Se(NH2) + H⁺ + 2e⁻ channel in the electron ionization of gas-phase SeH(NH2) by ωB97M-V//ωB97X-D3(BJ) (remark: not checked against measurements) -> thermochemical threshold energy at 0 K 16.22 eV
the gas-phase dissociative ionization e⁻ + WOF → WF⁺ + O + 2 e⁻ by r2SCAN-D4//ωB97X-D3(BJ) (remark: not checked against measurements) -> thermochemical threshold energy at 0 K 15.92 eV
dissociative electron ionisation of an isolated WBr molecule (products: W, Br⁺, 2 e⁻) by CCSD(T)//ωB97X-D3(BJ) (remark: not checked against measurements; includes a large, rough spin-orbit shift; a ground state's spin is unsure) -> thermochemical threshold energy at 0 K 15.20 eV
gas-phase ion-pair formation e⁻ + HfCpH3 → HfH3⁺ + Cp⁻ + e⁻ by B2GP-PLYP-D3(BJ)//ωB97X-D3(BJ) (remark: not checked against measurements) -> thermochemical threshold energy at 0 K 10.59 eV
the gas-phase dissociative electron attachment e⁻ + RuF3 → RuF2 + F⁻ by B2GP-PLYP-D3(BJ)//ωB97X-D3(BJ) (remark: not checked against measurements) -> thermochemical threshold energy at 0 K -0.25 eV
IrClBr2 + Cl⁺ + 2e⁻ channel in the electron ionization of gas-phase IrCl2Br2 by B2GP-PLYP-D3(BJ)//ωB97X-D3(BJ) (remark: not checked against measurements; a ground state's spin is unsure) -> thermochemical threshold energy at 0 K 15.24 eV
gas-phase dissociative electron attachment e⁻ + GaHMe2 → GaMe2 + H⁻ by B2GP-PLYP-D3(BJ)//ωB97X-D3(BJ) (remark: not checked against measurements) -> thermochemical threshold energy at 0 K 2.84 eV
the gas-phase ion-pair formation e⁻ + AlMe2(NCO) → AlMe(NCO)⁺ + CH3⁻ + e⁻ by r2SCAN-D4//ωB97X-D3(BJ) (remark: not checked against measurements) -> thermochemical threshold energy at 0 K 10.38 eV
dissociative electron ionization of gaseous FeI2(CO)2 to CO, rearranged FeI2(CO)⁺ and 2e⁻ by ωB97M-V//ωB97X-D3(BJ) (remark: not checked against measurements; a ground state's spin is unsure; spin-contaminated) -> thermochemical threshold energy at 0 K 9.50 eV
gas-phase dissociative ionization e⁻ + SnCl4(OMe2) → SnCl3(OMe2)⁺ + Cl + 2 e⁻ by B2GP-PLYP-D3(BJ)//ωB97X-D3(BJ) (remark: not checked against measurements) -> thermochemical threshold energy at 0 K 10.29 eV
dissociative electron ionisation of an isolated AgCl(NH3) molecule into AgCl⁺, neutral NH3 and 2 outgoing electrons by r2SCAN-D4//ωB97X-D3(BJ) (remark: not checked against measurements) -> thermochemical threshold energy at 0 K 11.32 eV
the gas-phase ion-pair formation e⁻ + HfCl2(NH3) → HfCl2⁻ + NH3⁺ + e⁻ by B2GP-PLYP-D3(BJ)//ωB97X-D3(BJ) (remark: not checked against measurements) -> thermochemical threshold energy at 0 K 9.53 eV